* a-HfO$_{2}$-coated WSe$_{2}$ monolayer, Hf atom (bonded to 6 O at 2.04 to 2.29 Å; 3.4 Å from the defect's centre; 5.1 Å into the amorphous HfO2 from the interface) at interstitial H (charge +1; 6.7 Å into the amorphous HfO2 from the interface) in a stack: HSE06 on HSE06+D3(BJ) geometries (remark: one small model of the interface; includes a wider rearrangement of the stack) ground-state Hf partial charge from intrinsic atomic orbitals 1.61 e